r²SCAN+U and HSE06 predicts that rhombohedral FeInO6Zn3 in R3m, No. 160 has a highest polar longitudinal optical phonon frequency of 659 cm⁻¹.

r2SCAN predicts that orthorhombic AgGaS2 has a highest polar longitudinal optical phonon frequency of 392 cm⁻¹.

r2SCAN gives Sr2Pt3O8 in C2/m a highest polar longitudinal optical phonon frequency of 651 cm⁻¹.

r2SCAN gives orthorhombic BaO4U in Pbcm, No. 57 a highest polar longitudinal optical phonon frequency of 812 cm⁻¹.

r²SCAN+U and HSE06 predicts that triclinic AgF6Mo in P-1, No. 2 has a highest polar longitudinal optical phonon frequency of 720 cm⁻¹.

r²SCAN+U and HSE06 predicts that La2MgCrO6 in C2/m has a highest polar longitudinal optical phonon frequency of 740 cm⁻¹.

r²SCAN and r²SCAN+rVV10 gives orthorhombic AgTeTl in Pnma, No. 62 a highest polar longitudinal optical phonon frequency of 135 cm⁻¹.

r²SCAN and r²SCAN+rVV10 gives orthorhombic Ba2I2O in Ibam, No. 72 a highest polar longitudinal optical phonon frequency of 383 cm⁻¹.

r²SCAN+U and PBEsol+U predicts that tetragonal CrO6PdSb in P42nm, No. 102 has a highest polar longitudinal optical phonon frequency of 756 cm⁻¹.

r2SCAN predicts that tetragonal GeMgP2 in P-4m2, No. 115 has a highest polar longitudinal optical phonon frequency of 438 cm⁻¹.

r2SCAN predicts that CuGe2P3 in Cc has a highest polar longitudinal optical phonon frequency of 405 cm⁻¹.

r²SCAN and r²SCAN+rVV10 predicts that monoclinic S2Sb2Se in C2/m, No. 12 has a highest polar longitudinal optical phonon frequency of 317 cm⁻¹.